optB88-vdW//r2SCAN+rVV10 predicts that the reaction [CHO2]* + HfCl4 → Cl* + [CHO2]HfCl3* at a full inhibitor layer of HCOOH (bound by HCOOH → CHO2* + ½ H2; 7.6 per nm²), less one molecule per cell, on bare Ru(0001) (1.57 nm² cell) (remark: not checked against measurements) has a ΔE‡ relative to the separated reactants of -1.51 eV, an activation barrier from the adsorbed state of 0.29 eV and a final-state energy with products adsorbed, relative to reactants at infinite separation of -1.51 eV.
RPBE predicts that P impurity at the Σ9 (221)[1-10] symmetric tilt grain boundary in face-centered cubic Ir (one solute atom per 0.89 nm²) (remark: the same calculation in r2SCAN missed its lab check) has an energy change on moving the solute from a substitutional site in bulk Ir to the most stable segregation site of -1.92 eV.